Computed values

r2SCAN+D3(BJ) run on (100)-oriented AlCu surface (C2/m, No. 12), 7.6 Å thin film finished: electronic density of states near the Fermi level (within about 0.2 eV) = 0.415 states/eV per atom
LDA run on (100)-oriented Cu2Sb-type manganese aluminum germanide surface, 3.8 Å thin film finished: electronic density of states near the Fermi level (within about 0.2 eV) = 0.888 states/eV per atom, spin polarization near the Fermi level = -51.71 %, largest atomic spin magnetic moment = 3.386 μ_B
LDA run on nickel monosilicide, (001) film, thickness ≈ 8 Å finished: electronic density of states near the Fermi level (within about 0.2 eV) = 0.528 states/eV per atom
GGA-PBEsol run on NiCuAl2 (P4/mmm), (110) surface, 8.3 Å film finished: electronic density of states near the Fermi level (within about 0.2 eV) = 0.376 states/eV per atom
r2SCAN+rVV10 run on TaWSe₄ (C2/m, No. 12), sheet, 2-layer finished: electronic density of states near the Fermi level (within about 0.2 eV) = 0.488 states/eV per atom
r²SCAN run on Li3In (Fm-3m), (110) surface, 4.7 Å film (remark: doubtful) finished: electronic density of states near the Fermi level (within about 0.2 eV) = 0.387 states/eV per atom
GGA-PBE run on CoGa2 (P4/mmm) finished: electronic density of states near the Fermi level (within about 0.2 eV) = 0.450 states/eV per atom, average Fermi velocity = 5.076 10⁵ m/s
GGA-PBEsol run on CoNiCu (Imm2, No. 44) finished: electronic density of states near the Fermi level (within about 0.2 eV) = 1.167 states/eV per atom, average Fermi velocity = 2.365 10⁵ m/s, spin polarization near the Fermi level = -72.63 %, largest atomic spin magnetic moment = 1.660 μ_B
GGA-PBE run on (100)-oriented Si₂CGe surface (Pmn2₁, No. 31), 5.0 Å thin film finished: electronic density of states near the Fermi level (within about 0.2 eV) = 0.330 states/eV per atom
r2SCAN+SOC run on SnGe (Pmma) finished: electronic density of states near the Fermi level (within about 0.2 eV) = 0.059 states/eV per atom
LDA run on (001)-oriented pyrite-type palladium diselenide surface, 12.7 Å thin film finished: electronic density of states near the Fermi level (within about 0.2 eV) = 0.471 states/eV per atom
WC run on MoP2 (Cmc21), (010) surface, 5.6 Å film finished: electronic density of states near the Fermi level (within about 0.2 eV) = 0.591 states/eV per atom
GGA-PBE run on scandium (Fm3̄m, No. 225) finished: electronic density of states near the Fermi level (within about 0.2 eV) = 1.991 states/eV per atom, average Fermi velocity = 2.624 10⁵ m/s
GGA-PBE run on (112̄0)-oriented NiCoSi₄ surface (R3̄m, No. 166), 7.6 Å thin film (remark: doubtful) finished: electronic density of states near the Fermi level (within about 0.2 eV) = 0.403 states/eV per atom
r²SCAN run on (101̄0)-oriented TaW₂ surface (P3̄m1, No. 164), 3.9 Å thin film finished: electronic density of states near the Fermi level (within about 0.2 eV) = 1.073 states/eV per atom
GGA-PBE run on (010)-oriented TiNbSi₄ surface (Amm2, No. 38), 5.3 Å thin film finished: electronic density of states near the Fermi level (within about 0.2 eV) = 0.684 states/eV per atom
GGA-PBE run on RhPt (P4/mmm, No. 123) finished: electronic density of states near the Fermi level (within about 0.2 eV) = 1.683 states/eV per atom, average Fermi velocity = 4.343 10⁵ m/s
r²SCAN run on (010)-oriented NbMnP surface (Pnma, No. 62), 3.6 Å thin film finished: electronic density of states near the Fermi level (within about 0.2 eV) = 0.659 states/eV per atom, spin polarization near the Fermi level = -17.83 %, largest atomic spin magnetic moment = 2.765 μ_B
GGA-PBE run on HfTeS₂ (P2₁/m, No. 11) finished: electronic density of states near the Fermi level (within about 0.2 eV) = 0.067 states/eV per atom
GGA-PBEsol run on (010)-oriented TaNbAsP surface (Imm2, No. 44), 5.1 Å thin film finished: electronic density of states near the Fermi level (within about 0.2 eV) = 0.913 states/eV per atom
LDA (VWN) run on NiFe, (001) film, approximately 8 Å thick, {311} in cubic notation, with ruthenium replacing the outermost iron finished: electronic density of states near the Fermi level (within about 0.2 eV) = 1.440 states/eV per atom, spin polarization near the Fermi level = -13.92 %, largest atomic spin magnetic moment = 2.541 μ_B
GGA-PBE run on VSnS3Se (P21/m), sheet, 2 layers finished: electronic density of states near the Fermi level (within about 0.2 eV) = 0.474 states/eV per atom, spin polarization near the Fermi level = 56.78 %, largest atomic spin magnetic moment = 1.036 μ_B
GGA-PBE run on MnP-type MoAs (Pnma) finished: electronic density of states near the Fermi level (within about 0.2 eV) = 0.616 states/eV per atom
LDA run on ε-titanium hydride (I4/mmm, No. 139) finished: electronic density of states near the Fermi level (within about 0.2 eV) = 0.434 states/eV per atom
WC run on (100)-oriented Cu₃SbSe₄ surface (I4̄2m, No. 121), 14.1 Å thin film (remark: doubtful: the cell's symmetry or starting geometry may have kept it from a lower structure) finished: electronic density of states near the Fermi level (within about 0.2 eV) = 0.538 states/eV per atom
GGA-PBE run on AuCuSn₂ (P3̄m1, No. 164) finished: electronic density of states near the Fermi level (within about 0.2 eV) = 0.321 states/eV per atom, average Fermi velocity = 11.35 10⁵ m/s
r²SCAN run on La₃Sn₇ (Cmmm, No. 65) finished: electronic density of states near the Fermi level (within about 0.2 eV) = 0.489 states/eV per atom
GGA-PBEsol run on (110)-oriented Ru₂CoNi surface (Pmmm, No. 47), 6.3 Å thin film finished: electronic density of states near the Fermi level (within about 0.2 eV) = 1.271 states/eV per atom, spin polarization near the Fermi level = 2.03 %, largest atomic spin magnetic moment = 1.068 μ_B
GGA-PBEsol run on (110)-oriented TiNbGe₄ surface (F222, No. 22), 8.6 Å thin film finished: electronic density of states near the Fermi level (within about 0.2 eV) = 0.674 states/eV per atom
GGA-PBEsol run on WMo (Cmmm), (010) surface, 9.0 Å film (remark: doubtful) finished: electronic density of states near the Fermi level (within about 0.2 eV) = 0.883 states/eV per atom
GGA-PBEsol run on WGeSi, (110) film, approx. thickness 12 Å, Pt instead of the outermost Ge finished: electronic density of states near the Fermi level (within about 0.2 eV) = 0.539 states/eV per atom
WC run on In (R-3m), (11-20) surface, 9.0 Å film finished: electronic density of states near the Fermi level (within about 0.2 eV) = 0.474 states/eV per atom